DFT results

hydroxylated (-111) face of monoclinic-phase HfO2 bearing 2.3 terminal and 2.3 bridging OH groups per square nanometer, surface Hf atom (bonded to 6 O, and to N of the adsorbate; 1.8 Å below the adsorbate-free surface's top heavy atom; one of 2 alike) beside the adsorbed product of the step O-Hf(NMe2)3* + O → O-Hf(NMe2)2(NMeCH2)* + OH (earlier: Hf(NMe2)4 binds at O-H and loses NMe2 as HNMe2), areal coverage of 0.76 per square nanometer | PBEsol ΔSCF on r2SCAN+rVV10 geometries (remark: its lab check passed, but had no case like this; the product may have lower forms; less sure for a transition metal in a compound) | core-level Hf 4f7/2 binding-energy shift (relative to the substrate's own line): -0.11 eV